DFT results

## Langmuir–Hinshelwood step cyclo[CCCH<sub>2</sub>CH<sub>2</sub>CCHCHCH<sub>2</sub>](a) + O(a) → cyclo[CCCH<sub>2</sub>CHCCHCHCH<sub>2</sub>](a) + OH(a) over Rh(211)
rev-vdW-DF2 results
remark: this method missed its lab check
barrier height from the separately adsorbed reactants: 1.25 eV

## gas-phase dissociative ionization e⁻ + toluene → Ph⁺ + CH3 + 2 e⁻
PBE0-D3(BJ)//ωB97X-D3(BJ) results
thermochemical threshold at 0 K: 12.55 eV